Computed values

| Formula | Symmetry | Functional | Magnetization M [μB per atom] |
|---|---|---|---|
| Lu5YN6 | C2/m | r²SCAN | 0.0 |
| HgCdI4 | P-4m2 | r²SCAN | 0.0 |
| MgMnPd | P4/nmm | r²SCAN | 0.0 |
| NiGe3P4 | I-42m | r²SCAN | 0.0 |